Calculated properties

compound, space group, case, method, remark, formation energy [eV per atom], experiment
CdSeO4, Pmn2_1, -, DFT (LDA), -, -0.92, CdSeO4 (phase not stated): formation enthalpy -151.3 kcal/mol (298 K)
Sn2GeS3Se3, P31m, -, r²SCAN+D3(BJ)-ATM, -, -0.40, -
B1 NbC, -, -, DFT (LDA), doubtful: it includes the strain energy of another functional's geometry, -0.65, "formation enthalpy -33 kcal/mol (NaCl type, 298 K)"
TaNbAs2O10, P4mm, -, SevenNet-0 (machine-learned potential), -, -1.96, -
MoW3S4Te4, -, nanosheet, PET-MAD-S 1.6 (machine-learned potential), -, -0.46, -
NaBaPbReO6, F-43m, -, LAK, -, -2.12, -
YScTa2O8, P2, -, DFT-r2SCAN, doubtful: it includes the strain energy of another functional's geometry, -3.53, -
ZnGeO3, C2/m, -, MACE-MPA-0 (machine-learned potential), -, -1.67, -
Si3GeN4O2, P1, -, DFT (LDA), -, -1.68, -
HfSnO4, C2/m, -, DFT-PBE, -, -2.50, -
In2AlPAs2, Imm2, -, DFT-r2SCAN, -, -0.47, -
cubic Cs2AgInCl6, -, -, revPBE, -, -1.52, -
TaAsCl, R3m, -, DFT-r2SCAN, doubtful: it includes the strain energy of another functional's geometry, -0.57, -
Ga3As2Sb, Imm2, -, DFT-PBEsol, -, -0.24, -
ZnScAlO4, Imma, -, DFT-PBEsol, -, -2.79, -
WHfMoReSe8, Pmm2, -, r²SCAN+rVV10, doubtful: it includes the strain energy of another functional's geometry, -0.66, -